Calculated properties

Formula & Case & Functional & Remark & Adsorption energy before reaction (negative if bound) [eV] \\
\hline
clean Si(001)-2x1 with its in-plane lattice constant changed by +3.0% & reaction SiH2Cl2(g) → SiH2Cl* + Cl* (dissociative adsorption; the two halves go to facing atoms of two dimer rows) at whichever two nearby dimer atoms give the lowest path (bare Si and bare Si), surface supercell of 2.51 nm² & r²SCAN+rVV10 & not checked against measurements; a bare dimer is flat rather than buckled in some state; on this stretched face a flat dimer may be lower; the surface has already gained unpaired spins & -0.46 \\